Simulation summary

Reacted Hf(NMe2)4 (turned into C8H26HfN4 (with H2 from the slab, on O)) on hydroxylated monoclinic ZrO2(001), with 7.5 bridging OH per nm² (coverage 0.93 per nm²) was studied in r2SCAN on r2SCAN+rVV10 geometries (remark: other products may be lower), where its change in vacuum level on adsorption (after minus before) equals -0.95 eV.

Within r2SCAN on r2SCAN+rVV10 geometries, intact adsorbed ZrCl4 on non-crystalline HfO$_2$ carrying 6.7 fluorine atoms per nm² of surface (adsorption density 0.84 nm⁻²) (remark: one small patch, and a learned potential made the glass; the surface is metastable, as it has a lower form; a bond of the surface opens) is found to have a change in vacuum level on adsorption (after minus before) of 0.37 eV.

Reacted HCOOH (split into CHO2 (on Ga) and H (on O)) on hydroxylated β-Ga$_2$O$_3$(010) (5.8 terminal OH/nm², 5.8 bridging OH/nm²) (adsorption density 0.73 nm⁻²) was studied in r2SCAN on r2SCAN+rVV10 geometries (remark: other products may be lower), where its change in vacuum level on adsorption (after minus before) equals 0.14 eV.

Within r2SCAN on r2SCAN+rVV10 geometries, intact adsorbed SiMe3(NHSiMe3) on bare (0001)-oriented slab of hexagonal La$_2$O$_3$ (adsorption density 0.83 nm⁻²) is found to have a change in vacuum level on adsorption (after minus before) of -0.33 eV.

Within r2SCAN on r2SCAN+rVV10 geometries, intact adsorbed EtNH2 on OH-terminated amorphous Al$_2$O$_3$ (7.2 OH nm⁻²) (adsorption density 0.90 nm⁻²) (remark: one small patch, and a learned potential made the glass; the surface is metastable, as it has a lower form) is found to have a change in vacuum level on adsorption (after minus before) of -0.78 eV.

Within r2SCAN on r2SCAN+rVV10 geometries, the adsorbed product of the step ZnEt2 → ZnEt* + Et* on clean rutile TiO$_2$(110) (adsorption density 0.87 nm⁻²) (remark: the product may have lower forms) is found to have a change in vacuum level on adsorption (after minus before) of -0.63 eV.

Within r2SCAN on r2SCAN+rVV10 geometries, reacted HBr (split into Br (on Zn) and H (on S)) on bare zinc-blende ZnS(110) (coverage 0.82 per nm²) (remark: other products may be lower) is found to have a change in vacuum level on adsorption (after minus before) of 0.31 eV.

Within r2SCAN on r2SCAN+rVV10 geometries, intact adsorbed HNEtMe on OH-terminated amorphous SiO$_2$ (4.1 OH nm⁻²) (adsorption density 0.69 nm⁻²) (remark: one small patch, and a learned potential made the glass; the surface is metastable, as it has a lower form; at best metastable, as a reacted form is lower) is found to have a change in vacuum level on adsorption (after minus before) of -0.34 eV.

Within r2SCAN on r2SCAN+rVV10 geometries, the adsorbed product of the step O-Ta(NtBu)(NEt2)2* + H2O → O-Ta(NtBu)(NEt2)(OH)* + HNEt2 (earlier: Ta(NtBu)(NEt2)3 binds at O-H and loses NEt2 as HNEt2) on OH-terminated amorphous InGaZnO$_4$ (6.9 OH nm⁻²) (adsorption density 0.86 nm⁻²) (remark: one small patch, and a learned potential made the glass; the surface is metastable, as it has a lower form; the product may have lower forms) is found to have a change in vacuum level on adsorption (after minus before) of 0.09 eV.

Within r2SCAN on r2SCAN+rVV10 geometries, intact adsorbed AlCl3 on (10$\bar{1}$0) surface of AlN with one NH$_2$ group bound to each outermost aluminum atom and one hydrogen atom to each outermost nitrogen atom (adsorption density 1.08 nm⁻²) is found to have a change in vacuum level on adsorption (after minus before) of 2.17 eV.

Intact adsorbed Ti(NMe2)4 on bare β-Si3N4(0001) (coverage 0.67 per nm²) was studied in r2SCAN on r2SCAN+rVV10 geometries (remark: the surface is metastable, as it has a lower form; at best metastable, as a reacted form is lower), where its change in vacuum level on adsorption (after minus before) equals -2.32 eV.

Reacted H2O (split into OH (on C) and H (on C)) on bare diamond(100), with symmetric dimers (2×1) (adsorption density 0.99 nm⁻²) was studied in r2SCAN on r2SCAN+rVV10 geometries (remark: other products may be lower), where its change in vacuum level on adsorption (after minus before) equals -0.10 eV.

Within r2SCAN on r2SCAN+rVV10 geometries, intact adsorbed SiMe2(NMe2)2 on bare InP(110) (coverage 0.68 per nm²) is found to have a change in vacuum level on adsorption (after minus before) of -0.88 eV.